a (001)-oriented Ti₃O₅ surface in Cmcm (d_slab = 9.9 Å) was studied in r2SCAN (remark: doubtful), where its electron work function equals 3.0 eV.
a (101)-oriented Fe₂KAs₂ surface in I4/mmm (d_slab = 7.2 Å) was studied in PBE, where its electron work function equals 3.9 eV.